Computed values

Formula  Symmetry  System  Method  Remark  Surface formation energy [J/m^2]
(101)-oriented Ga2InTe4 surface  I-42m  d_slab = 10.9 Å  DFT-PBEsol  -  0.29
(110)-oriented AlMn2Mo surface  Fm-3m  d_slab = 8.2 Å  DFT-PBEsol  -  2.71
(010)-oriented α-lithium azide surface  -  d_slab = 6.6 Å  DFT-PBEsol  -  0.19
(001)-oriented GeNbTa surface  Pnma  d_slab = 12.7 Å  HSE03  doubtful: it includes the strain energy of another functional's geometry  2.40
(001)-oriented Fe3Pt4Ti2 surface  C2/m  d_slab = 15.3 Å  HISS  doubtful: it includes the strain energy of another functional's geometry  1.85
(100)-oriented Ag4Zn3 surface  I4/mmm  d_slab = 6.1 Å  DFT-HSE06  doubtful: it includes the strain energy of another functional's geometry  0.91
(101)-oriented AgSr5Zn4 surface  P4/mmm  d_slab = 3.7 Å  DFT-HSE06  doubtful: it includes the strain energy of another functional's geometry  0.66
(110)-oriented MgPdZnZr surface  F-43m  d_slab = 18.3 Å  DFT-HSE06  doubtful: it includes the strain energy of another functional's geometry  1.49
Nb3IrPt2  P4/mmm  (101) surface, 8.2 Å film  DFT-r2SCAN  -  2.76
(11-20)-oriented CGe2Si3 surface  P3m1  d_slab = 5.5 Å  DFT (LDA)  doubtful: it includes the strain energy of another functional's geometry  0.91
(11-20)-oriented NiPd surface  P3m1  d_slab = 5.3 Å  MEAM (force field)  -  1.66
(110)-oriented InIr2Ti surface  P4/mmm  d_slab = 4.2 Å  MACE-MPA-0 (machine-learned potential)  -  1.61
MnCoAlB2  Amm2  (010) surface, 8.7 Å film  DFT-HSE06  doubtful: it includes the strain energy of another functional's geometry  3.13
(001)-oriented Ru6Ta5Zr surface  P2/m  d_slab = 13.6 Å  rMS-RPBEl  doubtful: it includes the strain energy of another functional's geometry  2.31
(0001)-oriented CoNi2 surface  P-3m1  d_slab = 18.0 Å  EAM (force field)  -  1.80
hexagonal Gd2O2S  P-3m1  (10-11) surface, 11.8 Å film  DFT-HSE06  doubtful: it includes the strain energy of another functional's geometry  1.69
(001)-oriented AgMg6Pt5 surface  P2/m  d_slab = 6.8 Å  r2SCAN+D3(BJ)  -  1.63
(11-20)-oriented BaIrO6Pt surface  P312  d_slab = 7.9 Å  DFT-r2SCAN  -  1.12
(001)-oriented Cl4OsSc4 surface  C2/c  d_slab = 12.1 Å  DFT-r2SCAN  -  1.25
(100)-oriented F6FeMgSn surface  C2  d_slab = 5.3 Å  r2SCAN+rVV10  doubtful: it includes the strain energy of another functional's geometry  0.47
(010)-oriented Ba2HPPd surface  P21/m  d_slab = 4.4 Å  DFT-HSE06  -  0.49
CaPd2SiP  I4mm  (100) surface, 6.2 Å film  DFT-HSE06  doubtful: it includes the strain energy of another functional's geometry  1.13
(101)-oriented InS4Sc8 surface  I4/m  d_slab = 10.3 Å  DFT-r2SCAN  -  1.33
(001)-oriented Mo5Nb6W surface  Immm  d_slab = 6.8 Å  DFT-PBEsol  -  2.95